Calculated properties

CsNa5Bi2 (P3m1) / PBEsol+SOC (remark: doubtful: it includes the strain energy of another functional's geometry) / ΔE$_{f}$ -0.35 eV per atom
trigonal SnNi$_{2}$Se$_{3}$ (#164) / SevenNet-l3i5 (machine-learned potential) / ΔE$_{f}$ -0.33 eV per atom
monoclinic ScSbSe$_{2}$Te (#8), two-dimensional structure, 1L nanosheet / N12 (remark: doubtful: it includes the strain energy of another functional's geometry) / ΔE$_{f}$ -0.81 eV per atom
tetragonal Sc$_{2}$TiSnN (#123) / WC (remark: doubtful: it includes the strain energy of another functional's geometry) / ΔE$_{f}$ -1.19 eV per atom
monoclinic AuCuS$_{4}$ (#13) / HSE06 hybrid DFT / ΔE$_{f}$ -0.05 eV per atom
hexagonal Sc$_{3}$CoAl$_{3}$Sn$_{2}$ (#189) / DFT (PBEsol) / ΔE$_{f}$ -0.62 eV per atom
tetragonal CaMgY$_{2}$ (#123) / HSE06 hybrid DFT (remark: doubtful: it includes the strain energy of another functional's geometry) / ΔE$_{f}$ -0.02 eV per atom
ScZrIn (I4mm) / r2SCAN+D3(BJ) / ΔE$_{f}$ -0.38 eV per atom
tetragonal Zr$_{8}$Cu$_{2}$GaPd (#89) / AM05 (remark: doubtful: it includes the strain energy of another functional's geometry) / ΔE$_{f}$ -0.28 eV per atom
cubic TmHg (#221) / optPBE-vdW (remark: doubtful: it includes the strain energy of another functional's geometry) / ΔE$_{f}$ -0.53 eV per atom
monoclinic VPd$_{2}$NiGe$_{2}$ (#11) / r2SCAN meta-GGA / ΔE$_{f}$ -0.32 eV per atom
monoclinic Zr$_{2}$ScIr$_{6}$Co$_{3}$ (#12) / DFT-LDA (remark: doubtful: it includes the strain energy of another functional's geometry) / ΔE$_{f}$ -0.48 eV per atom